Simulation summary

cristobalite-like boron phosphate, uniaxial [100] strain of +1%, laterally clamped
functional: HSE06@PBE
computed energy gap: 9.51 eV

H4MgO2Cl2 (C2/m)
functional: PBE+U
computed energy gap: 5.50 eV